DFT results

r2SCAN gives Th2FeS5 [C2/c, No. 15] a magnetic moment per atom of 0.0 μB/atom.
r2SCAN predicts that Mn2Be17 [C2/m] has a magnetic moment per atom of 0.3 μB/atom.